Simulation summary

Formula & Symmetry & System & Method & Remark & Result \\
\hline
vacant O site in amorphous In–Ga–Zn oxide (In:Ga:Zn = 1:3:6) & - & 154-atom supercell, sample 2 & HSE06 (relaxed in HSE06) + transition-state theory with r2SCAN prefactors & a learned potential made the glass; not checked against measurements; corrected for the glass's own relaxation & log10 of the defect diffusion coefficient in cm²/s at 100 °C, with the Fermi level at the CBM and trapping at charge 0 -25.3; log10 of the defect diffusion coefficient in cm²/s at 200 °C, with the Fermi level at the CBM and trapping at charge 0 -20.0; log10 of the defect diffusion coefficient in cm²/s at 300 °C, with the Fermi level at the CBM and trapping at charge 0 -16.6; log10 of the defect diffusion coefficient in cm²/s at 400 °C, with the Fermi level at the CBM and trapping at charge 0 -14.3 \\
electron-impact dissociative attachment of SiHCl gas forming SiH and Cl⁻ & - & - & ωB97M-V//ωB97X-D3(BJ) & not checked against measurements & thermodynamic threshold energy at 0 K 0.92 eV \\
gas-phase dissociative electron attachment e⁻ + IrCp(CO)(CNMe) → IrCp(CNMe)⁻ + CO & - & CNMe: methyl isocyanide & r2SCAN-D4//ωB97X-D3(BJ) & not checked against measurements & thermodynamic threshold energy at 0 K 1.71 eV \\
zinc-blende GaAs & F-43m & P on Ga's site, charge +1, 1 unpaired electron, no free-carrier scattering, 1e20 defects/cm³ & PBEsol (partly with r2SCAN force constants) + T-matrix and Boltzmann transport & the same calculation in r2SCAN missed its lab check on dopants that give free carriers; leaves out scattering by the defect's spin or reorientation; from a small supercell, whose images affect the defect strongly & ⟨τ_ph-def⁻¹⟩ at 0.5 THz (mass difference only) 0.0041 ns⁻¹; ⟨τ_ph-def⁻¹⟩ at 1 THz (mass difference only) 0.078 ns⁻¹; ⟨τ_ph-def⁻¹⟩ at 1.5 THz (mass difference only) 0.61 ns⁻¹; ⟨τ_ph-def⁻¹⟩ at 2 THz (mass difference only) 3.9 ns⁻¹; ⟨τ_ph-def⁻¹⟩ at 3 THz (mass difference only) 22 ns⁻¹; ⟨τ_ph-def⁻¹⟩ at 4 THz (mass difference only) 3.2 ns⁻¹ \\
gas-phase reaction GaCl2(OiPr) → GaCl(OiPr) + Cl & - & - & PBE0-D3(BJ) & not checked against measurements & bond dissociation enthalpy (BDE) at 298 K 402.6 kJ mol⁻¹; molar reaction entropy Δ_rS_m at 298 K and 1 bar 131 J/(mol K) \\
a free-standing (101) film of 8 cation layers cut from polar orthorhombic (Pca21) ZrO2 & - & polar axis c, with 4 H2O taken up on each face per 37 Å² cell & one-shot HSE06 on r2SCAN+rVV10 orbitals and geometries & not checked against measurements; it may have no barrier to the lower form; some molecules are loosely bound and turn easily; sensitive to the arrangement of H; only metastable & Δ(E_vac − E_VBM) relative to the bare film (bulk VBM, mean of the two faces) -0.71 eV \\
initially bare Ge(100), with buckled dimers (p(2×2)), after adsorbing 4.7 Cl per nm² & - & reaction Cl(g) → Cl(surface), 1.28 nm² cell & rev-vdW-DF2//r2SCAN+rVV10 & r2SCAN+rVV10 missed its lab check on metals & ΔE_r averaged over coverage from 0 to this value -3.39 eV \\
Ir(MeCp)(chd) adsorbed on Ir(111) precovered with 5.0 O per nm² & - & 1.61 nm² cell, chd: 1,3-cyclohexadiene & optB88-vdW//rev-vdW-DF2 & the same calculation in rev-vdW-DF2 missed its lab check on clean surfaces & adsorption energy ΔE_ads (exothermic negative) -1.51 eV; ΔΔE_ads vs. clean surface (positive = weaker binding) -0.25 eV \\